Calculated properties

Compound	Symmetry	System	Method	Result
trigonal tellurium	P3121	Cu in an interstitial position (Cu_i), in the growth that favours it most	r²SCAN+rVV10 with HSE06 band edges	formation energy with the Fermi level at midgap 0.85 eV
AgBaGe2In	I-4m2	(112) facet, Ge termination above BaAgIn	DFT-r2SCAN	surface formation energy 0.51 J/m^2